Calculated properties

We ran r2SCAN on Y3NiAl in Pnma and found that its Y 4d orbital occupancy per atom is 2.1, its centre of gravity of the occupied Y 4d states with respect to the Fermi energy is -1.38 eV, its Ni 3d orbital occupancy per atom is 8.9, its centre of gravity of the occupied Ni 3d states with respect to the Fermi energy is -2.08 eV, its Al 3p orbital occupancy per atom is 2.4 and its centre of gravity of the occupied Al 3p states with respect to the Fermi energy is -2.18 eV. When Ti4Ta3Nb4 in C2/m, no. 12 is calculated with r2SCAN, the Ti 3d orbital occupancy per atom is 2.8, the centre of gravity of the occupied Ti 3d states with respect to the Fermi energy is -1.20 eV, the Ta 5d orbital occupancy per atom is 4.1, the centre of gravity of the occupied Ta 5d states with respect to the Fermi energy is -1.62 eV, the Nb 4d orbital occupancy per atom is 4.4 and the centre of gravity of the occupied Nb 4d states with respect to the Fermi energy is -1.57 eV. We ran r2SCAN on CoPt5P in P4/mmm, no. 123 and found that its modulus of the Co atomic spin moment with SO coupling is 2.41 Bohr magnetons. When Rb4U3NbO12 in Im-3m, no. 229 is calculated with HSE06, the calculated E_gap is 3.6 eV. We ran r2SCAN shifted to the HSE06 gap on Th2SbON in I-4m2 and found that its calculated offset of the absorption onset above the band gap is 0.06 eV, its photon energy at which the direct absorption coefficient reaches 10 μm⁻¹ is 1.27 eV, its direct absorption coefficient at 589 nm is 11 per μm and its ideal solar cell efficiency for a 0.5 μm thick absorber with direct absorption only is 29.5 %. We ran r2SCAN on La2O2S in P63/mmc, no. 194 and found that its S 3p orbital occupancy per atom is 4.7 and its VBM-referenced center of mass of the occupied S 3p partial DOS is -0.93 eV. When V3O4F2 in Pc is calculated with r2SCAN+U, the bulk elastic modulus is 181 GPa. When Ba3WP4 in Pbca is calculated with r2SCAN+rVV10 shifted to the HSE06 gap, the n_∞ is 3.02, the clamped-ion dielectric permittivity ε(∞) is 9.13, the refractive index at a wavelength of 589 nm is 3.52, the double refraction at long wavelengths is 0.104, the birefringence (λ = 589 nm) is 0.514 and the photon energy at which the direct absorption coefficient reaches 1 μm⁻¹ is 1.52 eV.